Calculated properties

r²SCAN+rVV10 run on OH-terminated amorphous SiO2 (4.1 OH nm⁻²), surface O atom (bonded to Si, and to Hf of the adsorbate; level with the adsorbate-free surface's top heavy atom) beside the adsorbed product of the step O-H* + HfCl4 → O-HfCl3* + HCl, adsorbed at a surface density of 0.69 × 10¹⁴ per cm² (remark: one small patch, and a learned potential made the glass; the surface is metastable, as it has a lower form; the product may have lower forms) finished: oxygen–silicon bond length = 1.59 Å, length of the O-Hf bond to the adsorbed species = 1.96 Å